First-principles data

Q: What does r2SCAN give for tetragonal BNbO4 in I4_1/amd?
A: The ΔH_f is -2.80 eV per atom.